DFT results

According to PBE, Ca$_2$SSe [P$\bar{6}$m2] has a density of 2.609 g/cc, an average nearest-neighbor distance of 2.846 angstrom, an a of 4.929 angstrom, a unit cell dimension c of 5.784 angstrom and an average of the 4 shortest interatomic distances from the Ca site of 2.857 angstrom.

According to PBE+D3(BJ), InB$_5$N$_4$P$_2$ [P3m1] has a density of 3.504 g/cc, an average nearest-neighbor distance of 1.750 angstrom, an a of 2.630 angstrom, a unit cell dimension c of 22.70 angstrom and an average of the 3 shortest interatomic distances from the In site of 2.343 angstrom.

At the r²SCAN level, PbSi$_5$Ge$_6$ [Cm] shows a density of 4.774 g/cc, an average nearest-neighbor distance of 2.417 angstrom, an a of 17.49 angstrom, a unit-cell edge length b of 3.998 angstrom, a unit cell dimension c of 8.006 angstrom and a lattice parameter β (conventional cell) of 103.3 deg.

At the PBEsol level, GaB$_3$N$_2$As$_2$ [Amm2] shows a density of 5.170 g/cc, an average nearest-neighbor distance of 1.808 angstrom, an a of 3.165 angstrom, a unit-cell edge length b of 6.237 angstrom, a unit cell dimension c of 9.111 angstrom and an average of the 4 shortest interatomic distances from the As site of 2.084 angstrom.

At the PBE level, LuIn3O6 [Cm] shows a density of 7.378 g/cc, an average nearest-neighbor distance of 2.116 angstrom, an a of 12.57 angstrom, a unit-cell edge length b of 3.365 angstrom, a unit cell dimension c of 6.870 angstrom and a lattice parameter β (conventional cell) of 107.5 deg.

At the PBEsol level, Pt$_5$Ge$_2$Si$_3$ [C2/m] shows a density of 12.45 g/cc, an average nearest-neighbor distance of 2.435 angstrom, an a of 13.10 angstrom, a unit-cell edge length b of 3.844 angstrom, a unit cell dimension c of 6.846 angstrom and a lattice parameter β (conventional cell) of 111.2 deg.

At the PBEsol level, CdZn5O6 [P3m1] shows a density of 5.968 g/cc, an average nearest-neighbor distance of 1.979 angstrom, an a of 3.269 angstrom, a unit cell dimension c of 16.10 angstrom and an average of the 4 shortest interatomic distances from the Cd site of 2.152 angstrom.

At the PBEsol level, FeIr$_3$Sn$_4$ [R3] (remark: not the ground state) shows a density of 13.59 g/cc, an average nearest-neighbor distance of 2.672 angstrom, an a of 7.269 angstrom, a unit cell dimension c of 8.870 angstrom and an average of the 7 shortest interatomic distances from the Fe site of 2.735 angstrom.